Computed values

$\mathrm{Li_{Bi}}$ in rhombohedral BiAlO$_{3}$ (R3c) (1 in 8) was studied in PBEsol, where its substitution energy equals 1.5 eV.
Within r2SCAN, $\mathrm{Hf_{W}}$ in WMo$_{5}$Co$_{7}$ (R3m) (1 in 4) (remark: doubtful) is found to have a substitution energy of -0.8 eV.
Pt substituting for Ge in A15 Nb3Ge (Pm-3n) (1 in 8) was studied in PET-OMAD-S (machine-learned potential), where its substitution energy equals -0.3 eV.
Within OFR2, $\mathrm{Pb_{In}}$ in A15 Nb$_{3}$In (1 in 8) is found to have a substitution energy of 0.3 eV.
Within r2SCAN+SOC, $\mathrm{Ga_{B}}$ in LaNi$_{4}$B (P6/mmm) (1 in 6) (remark: doubtful: it includes the strain energy of another functional's geometry) is found to have a substitution energy of 1.1 eV.
Within BEEF-vdW, $\mathrm{Ge_{Al}}$ (2-fold site) in RhAl$_{3}$ (P4$_{2}$/mnm) (1 in 24) (remark: doubtful: it includes the strain energy of another functional's geometry) is found to have a substitution energy of 0.9 eV.
Within r2SCAN, $\mathrm{Sc_{Nb}}$ (3-fold site) in hexagonal perovskite Ba$_{5}$Nb$_{4}$O$_{15}$ (1 in 4) is found to have a substitution energy of 3.7 eV.
Within SevenNet-l3i5 (machine-learned potential), In substituting for Zn (site 1 of 2) in Mg2Hg3Zn2Te7 (P1) (1 in 4) is found to have a substitution energy of 0.3 eV.
$\mathrm{P_{N}}$ in Ca$_{4}$Sn$_{2}$N (I4$_{1}$/amd) (1 in 4) was studied in r2SCAN, where its substitution energy equals 0.7 eV.
$\mathrm{In_{Cd}}$ (site 1 of 3) in Cd$_{3}$ZnSe$_{2}$Te$_{2}$ (Pmm2) (1 in 12) was studied in HSE06, where its substitution energy equals 1.1 eV.
$\mathrm{K_{Cs}}$ in CsHIF$_{7}$ (P$\bar{1}$) (1 in 4) was studied in r2SCAN, where its substitution energy equals 0.2 eV.
Within r2SCAN, $\mathrm{Zn_{Ge}}$ (site 1 of 2) in Ge-III (1 in 48) is found to have a substitution energy of 1.3 eV.